Calculated properties

fluorinated (110)-oriented rutile SnO2 with a surface fluorine concentration of 9.3 atoms nm⁻², reaction Sn(CH3)3* + F* → Sn vacancy + SnF(CH3)3(g) at a top Sn atom (originally bonded to 5 O and 1 F), 1.29 nm² surface cell | ωB97M-V//r2SCAN+rVV10 (remark: not checked against measurements; a state may be metastable; sensitive to the slab's thickness) | desorption energy of the etching product: 2.52 eV
clean CuO(111) surface, reaction CuCl2(PMe3)2* + 2 H* (on O) → Cu vacancy holding 2 H + CuCl2(PMe3)2(g) at a top Cu atom (originally bonded to 3 O), 1.39 nm² surface cell | RPBE//r2SCAN+rVV10 (remark: not checked against measurements; a state is an ion pair, not a neutral adsorbed molecule; a state may be metastable; an electron also moves, which the equation doesn't show; another spin state is close in energy; its electronic state is in doubt; r2SCAN+rVV10 distorts this crystal's cell) | desorption energy of the etching product: 0.65 eV
F-terminated m-HfO2(-111) (18.3 F nm⁻²), reaction Hf(hfac)* + 3 F* → Hf vacancy + HfF3(hfac)(g) at a top Hf atom (originally bonded to 6 F; already out on the surface, 6.3 Å from its lattice site), after surface restructuring, in a cell of 1.31 nm² | r2SCAN+rVV10 (remark: not checked against measurements; the surface has many rebuilt forms, and lower ones may exist; the surface is metastable, as it has a lower form) | desorption energy of the etching product: 2.98 eV
β-ZrF4(100) with one ZrF4 adunit, reaction Zr(CO)2* + 4 F* → ZrF4(CO)2(g) at the added Zr atom (originally bonded to 6 F), 1.54 nm² surface cell | rev-vdW-DF2//r2SCAN+rVV10 (remark: not checked against measurements) | desorption energy of the etching product: 1.54 eV
AlF3/α-AlF3(01-12) with one AlF3 unit added, reaction Al(PEt3)2* + 3 F* → AlF3(PEt3)2(g) at the added Al atom (originally bonded to 5 F), 1.92 nm² surface cell | ωB97M-V//r2SCAN+rVV10 (remark: not checked against measurements; a state may be metastable) | desorption energy of the etching product: 3.74 eV
β-PbF2 (111) surface, reaction PbH2* → Pb vacancy + PbH2(g) at a top Pb atom (originally bonded to 7 F), 1.35 nm² surface cell | rev-vdW-DF2//r2SCAN+rVV10 (remark: not checked against measurements; a state may be metastable; may include a rearrangement of the surface; the vacancy's form may be peculiar to r2SCAN+rVV10) | desorption energy of the etching product: 1.88 eV
SnF4(001), reaction Sn(acnac)3* + F* → Sn vacancy + SnF(acnac)3(g) (acnac = 4-iminopent-2-en-2-olate) at a top Sn atom (originally bonded to 6 F), 1.65 nm² cell | HSE06-D3(BJ)//r2SCAN+rVV10 (remark: not checked against measurements; a state may be metastable) | desorption energy of the etching product: 4.82 eV
HfF4(-111), reaction Hf(Me2amd)* + 3 F* → Hf vacancy + HfF3(Me2amd)(g) (Me2amd = N,N'-dimethylacetamidinate) at a top Hf atom (originally bonded to 6 F), 1.78 nm² surface cell | rev-vdW-DF2//r2SCAN+rVV10 (remark: not checked against measurements) | desorption energy of the etching product: 3.04 eV